DFT results

formula & symmetry & theory & result \\
\hline
monoclinic PaAsS$_4$ & C2 & r2SCAN+rVV10 shifted to the HSE06 gap & long-wavelength limit of the optical refractive index n$_∞$ 2.79; ion-clamped dielectric constant 7.79; 589 nm refractive index 3.13; birefringence Δn at long wavelengths 0.588; birefringence at a wavelength of 589 nm 0.833; threshold energy for direct absorption of 1 per micrometer 2.28 eV \\
monoclinic AgMo$_3$O$_6$(PO$_4$)$_2$ & P2$_1$/m & r2SCAN+U shifted to the HSE06 gap & long-wavelength limit of the optical refractive index n$_∞$ 2.14; ion-clamped dielectric constant 4.58; 589 nm refractive index 2.34; birefringence Δn at long wavelengths 0.183; birefringence at a wavelength of 589 nm 0.389; threshold energy for direct absorption of 1 per micrometer 2.35 eV \\
monoclinic Cs$_2$ZnPH & P2$_1$/m & r2SCAN+rVV10 shifted to the HSE06 gap & long-wavelength limit of the optical refractive index n$_∞$ 2.28; ion-clamped dielectric constant 5.21; 589 nm refractive index 2.61; birefringence Δn at long wavelengths 0.353; birefringence at a wavelength of 589 nm 0.712; threshold energy for direct absorption of 1 per micrometer 2.30 eV \\
triclinic triarsenic acid & P$\bar{1}$ & r2SCAN+rVV10 shifted to the HSE06 gap & long-wavelength limit of the optical refractive index n$_∞$ 1.70; ion-clamped dielectric constant 2.90; 589 nm refractive index 1.72; birefringence Δn at long wavelengths 0.072; birefringence at a wavelength of 589 nm 0.075; V-number 55 \\
rhombohedral Sr$_3$InRhO$_6$ & R$\bar{3}$c & r2SCAN shifted to the HSE06 gap & long-wavelength limit of the optical refractive index n$_∞$ 2.07; ion-clamped dielectric constant 4.30; 589 nm refractive index 2.13; birefringence Δn at long wavelengths 0.137; birefringence at a wavelength of 589 nm 0.158; V-number 26 \\
monoclinic Na$_3$FeRh$_2$O$_6$ & C2/m & r2SCAN+U shifted to the HSE06 gap & long-wavelength limit of the optical refractive index n$_∞$ 2.22; ion-clamped dielectric constant 4.93; 589 nm refractive index 2.34; birefringence Δn at long wavelengths 0.307; birefringence at a wavelength of 589 nm 0.393; V-number 11 \\
tetragonal La$_2$MgS$_4$ & I$\bar{4}$2d & r2SCAN shifted to the HSE06 gap & long-wavelength limit of the optical refractive index n$_∞$ 2.53; ion-clamped dielectric constant 6.42; 589 nm refractive index 2.69; birefringence Δn at long wavelengths 0.027; birefringence at a wavelength of 589 nm 0.033; V-number 12 \\
monoclinic KInSi$_2$O$_6$ & C2/c & r2SCAN shifted to the HSE06 gap & long-wavelength limit of the optical refractive index n$_∞$ 1.67; ion-clamped dielectric constant 2.80; 589 nm refractive index 1.69; birefringence Δn at long wavelengths 0.024; birefringence at a wavelength of 589 nm 0.024; V-number 65 \\
InVSbO6 & C2/c & r2SCAN+U shifted to the HSE06 gap & long-wavelength limit of the optical refractive index n$_∞$ 2.12; ion-clamped dielectric constant 4.49; 589 nm refractive index 2.21; birefringence Δn at long wavelengths 0.177; birefringence at a wavelength of 589 nm 0.234; V-number 10 \\
triclinic C$_5$H$_7$N$_3$O$_2$ & P$\bar{1}$ & r2SCAN+rVV10 shifted to the HSE06 gap & long-wavelength limit of the optical refractive index n$_∞$ 1.70; ion-clamped dielectric constant 2.88; 589 nm refractive index 1.73; birefringence Δn at long wavelengths 0.329; birefringence at a wavelength of 589 nm 0.360; V-number 34 \\
monoclinic NbTeSeI$_2$ & C2/m & r2SCAN+rVV10 shifted to the HSE06 gap & long-wavelength limit of the optical refractive index n$_∞$ 2.85; ion-clamped dielectric constant 8.10; 589 nm refractive index 3.22; birefringence Δn at long wavelengths 0.291; birefringence at a wavelength of 589 nm 0.612; threshold energy for direct absorption of 1 per micrometer 1.61 eV \\
trigonal KTlPuBr$_6$ & P$\bar{3}$1c & r2SCAN+rVV10 shifted to the HSE06 gap & long-wavelength limit of the optical refractive index n$_∞$ 1.96; ion-clamped dielectric constant 3.85; 589 nm refractive index 2.05; birefringence Δn at long wavelengths 0.061; birefringence at a wavelength of 589 nm 0.234; threshold energy for direct absorption of 1 per micrometer 1.70 eV \\
C4H7CuNO5 & P21/c & r2SCAN+rVV10 shifted to the HSE06 gap & long-wavelength limit of the optical refractive index n$_∞$ 1.59; ion-clamped dielectric constant 2.54; 589 nm refractive index 1.61; birefringence Δn at long wavelengths 0.048; birefringence at a wavelength of 589 nm 0.052; V-number 54 \\
orthorhombic ordered Cs$_{0.4}$Na$_{0.6}$Cl & Immm & r2SCAN+rVV10 shifted to the HSE06 gap & long-wavelength limit of the optical refractive index n$_∞$ 1.57; ion-clamped dielectric constant 2.47; 589 nm refractive index 1.59; birefringence Δn at long wavelengths 0.006; birefringence at a wavelength of 589 nm 0.007; V-number 49 \\
rhombohedral AuInS$_2$ & R$\bar{3}$m & r2SCAN shifted to the HSE06 gap & long-wavelength limit of the optical refractive index n$_∞$ 2.57; ion-clamped dielectric constant 6.62; 589 nm refractive index 2.77; birefringence Δn at long wavelengths 0.340; birefringence at a wavelength of 589 nm 0.359; threshold energy for direct absorption of 1 per micrometer 2.67 eV \\
orthorhombic K$_2$LaCl$_5$ & Pnma & r2SCAN+rVV10 shifted to the HSE06 gap & long-wavelength limit of the optical refractive index n$_∞$ 1.70; ion-clamped dielectric constant 2.89; 589 nm refractive index 1.72; birefringence Δn at long wavelengths 0.011; birefringence at a wavelength of 589 nm 0.011; V-number 48 \\
orthorhombic Sr$_2$AlVO$_5$ & Ima2 & r2SCAN+U shifted to the HSE06 gap & long-wavelength limit of the optical refractive index n$_∞$ 1.88; ion-clamped dielectric constant 3.54; 589 nm refractive index 1.93; birefringence Δn at long wavelengths 0.122; birefringence at a wavelength of 589 nm 0.154; threshold energy for direct absorption of 1 per micrometer 2.69 eV \\
triclinic HgAsP & P1 & r2SCAN shifted to the HSE06 gap & long-wavelength limit of the optical refractive index n$_∞$ 4.29; ion-clamped dielectric constant 18.4; 589 nm refractive index 4.47; birefringence Δn at long wavelengths 0.363; birefringence at a wavelength of 589 nm 1.034; threshold energy for direct absorption of 1 per micrometer 0.79 eV \\
Eu(NH3)2Br2 & C2/m & r2SCAN+rVV10 shifted to the HSE06 gap & long-wavelength limit of the optical refractive index n$_∞$ 1.61; ion-clamped dielectric constant 2.61; 589 nm refractive index 1.65; birefringence Δn at long wavelengths 0.090; birefringence at a wavelength of 589 nm 0.111; V-number 22 \\
monoclinic SrGe$_3$Se$_4$ & Pm & r2SCAN+rVV10 shifted to the HSE06 gap & long-wavelength limit of the optical refractive index n$_∞$ 3.49; ion-clamped dielectric constant 12.2; 589 nm refractive index 4.09; birefringence Δn at long wavelengths 0.495; birefringence at a wavelength of 589 nm 0.961; threshold energy for direct absorption of 1 per micrometer 0.94 eV \\
monoclinic Rb$_2$Bi$_2$S$_3$F$_2$ & C2/m & r2SCAN shifted to the HSE06 gap+SOC & long-wavelength limit of the optical refractive index n$_∞$ 2.82; ion-clamped dielectric constant 7.96; 589 nm refractive index 3.54; birefringence Δn at long wavelengths 0.962; birefringence at a wavelength of 589 nm 1.887; threshold energy for direct absorption of 1 per micrometer 1.42 eV \\
trigonal BaZnOSe & P3m1 & r2SCAN shifted to the HSE06 gap & long-wavelength limit of the optical refractive index n$_∞$ 2.21; ion-clamped dielectric constant 4.89; 589 nm refractive index 2.33; birefringence Δn at long wavelengths 0.232; birefringence at a wavelength of 589 nm 0.303; V-number 13 \\
rhombohedral ZnTiF$_6$·6H$_2$O & R$\bar{3}$ & r2SCAN+rVV10 shifted to the HSE06 gap & long-wavelength limit of the optical refractive index n$_∞$ 1.46; ion-clamped dielectric constant 2.12; 589 nm refractive index 1.47; birefringence Δn at long wavelengths 0.013; birefringence at a wavelength of 589 nm 0.013; V-number 62 \\
K2UCl6 & P-1 & r2SCAN+U shifted to the HSE06 gap & long-wavelength limit of the optical refractive index n$_∞$ 1.65; ion-clamped dielectric constant 2.72; 589 nm refractive index 1.68; birefringence Δn at long wavelengths 0.036; birefringence at a wavelength of 589 nm 0.039; V-number 35 \\
trigonal CuMn$_2$O$_6$ & P$\bar{3}$1m & r2SCAN+U+rVV10 shifted to the HSE06 gap & long-wavelength limit of the optical refractive index n$_∞$ 3.00; ion-clamped dielectric constant 9.03; 589 nm refractive index 3.46; birefringence Δn at long wavelengths 0.782; birefringence at a wavelength of 589 nm 1.433; threshold energy for direct absorption of 1 per micrometer 1.41 eV \\
triclinic Bi$_3$InTa$_4$O$_{16}$ & P1 & r2SCAN shifted to the HSE06 gap & long-wavelength limit of the optical refractive index n$_∞$ 2.26; ion-clamped dielectric constant 5.12; 589 nm refractive index 2.34; birefringence Δn at long wavelengths 0.062; birefringence at a wavelength of 589 nm 0.067; V-number 24 \\
ZnFeF4 & Cmmm & r2SCAN+U shifted to the HSE06 gap & long-wavelength limit of the optical refractive index n$_∞$ 1.54; ion-clamped dielectric constant 2.36; 589 nm refractive index 1.55; birefringence Δn at long wavelengths 0.024; birefringence at a wavelength of 589 nm 0.025; V-number 63 \\
monoclinic BaCdP$_4$O$_{12}$ & P2$_1$/c & r2SCAN shifted to the HSE06 gap & long-wavelength limit of the optical refractive index n$_∞$ 1.61; ion-clamped dielectric constant 2.59; 589 nm refractive index 1.62; birefringence Δn at long wavelengths 0.007; birefringence at a wavelength of 589 nm 0.007; V-number 76 \\
tetragonal holmium orthovanadate & I4$_1$/a & r2SCAN shifted to the HSE06 gap & long-wavelength limit of the optical refractive index n$_∞$ 2.17; ion-clamped dielectric constant 4.72; 589 nm refractive index 2.24; birefringence Δn at long wavelengths 0.120; birefringence at a wavelength of 589 nm 0.134; V-number 25 \\
tetragonal Rb$_2$IrBr$_4$F$_2$ & I4/mmm & r2SCAN+rVV10 shifted to the HSE06 gap & long-wavelength limit of the optical refractive index n$_∞$ 1.89; ion-clamped dielectric constant 3.57; 589 nm refractive index 1.77; birefringence Δn at long wavelengths 0.192; birefringence at a wavelength of 589 nm 0.379; threshold energy for direct absorption of 1 per micrometer 1.77 eV \\
monoclinic Li$_2$PuSbS$_4$ & P2/m & r2SCAN shifted to the HSE06 gap & long-wavelength limit of the optical refractive index n$_∞$ 2.76; ion-clamped dielectric constant 7.59; 589 nm refractive index 3.02; birefringence Δn at long wavelengths 0.243; birefringence at a wavelength of 589 nm 0.302; threshold energy for direct absorption of 1 per micrometer 2.03 eV \\
rhombohedral CdPdO$_3$ & R$\bar{3}$ & r2SCAN shifted to the HSE06 gap & long-wavelength limit of the optical refractive index n$_∞$ 2.72; ion-clamped dielectric constant 7.40; 589 nm refractive index 3.05; birefringence Δn at long wavelengths 0.112; birefringence at a wavelength of 589 nm 0.111; threshold energy for direct absorption of 1 per micrometer 2.64 eV \\